Computed values

Task: estimate the r2SCAN result for SnS2 in R-3m.
Answer: computed largest spacing between adjacent energy levels near the Fermi level 1.702 eV and computed HOMO-LUMO gap 1.702 eV
In the lab, SnS2 (P-3m1) shows a band gap of 2.2 eV (298 K, direct).